Calculated properties

4H-SiC (P63mc), Cl on C's site next to vanadium (V, which isn't a vacancy) on Si's site, 4H polytype, charge +3, spin 1/2, on the quasi-cubic site of C and the quasi-cubic site of Si, about Cs symmetry, nucleus: V with 4 C at 1.88 to 2.22 Å, 1 Cl at 2.47 Å and 3 Si at 2.57 to 2.62 Å, part of the defect and with the most spin by r2SCAN on HSE06 geometries (remark: not checked against measurements) => quadrupole coupling constant e²qQ/h for ⁵¹V -8.49 MHz
monoclinic ZrO2, substitutional vanadium impurity at the zirconium site, charge +2, spin 1/2, about C1 symmetry, nucleus: V with 6 O at 1.71 to 2.35 Å, part of the defect, 2.86 Å from the atom with the most spin by DD-PBE0 on HSE06 geometries (remark: not checked against measurements; a lower, rearranged state exists) => quadrupole coupling constant e²qQ/h for ⁵¹V -4.32 MHz